| compound | case | functional | O-Zr bond distance at the defect site [Å] | net μ_spin [Bohr magnetons] |
|---|---|---|---|---|
| C-type yttrium(III) oxide | zirconium-for-yttrium substitution neighboring an oxygen interstitial (Zr(Y)–O(i)), charge state -1, C1 symmetry | r2SCAN | 2.058 | 0 |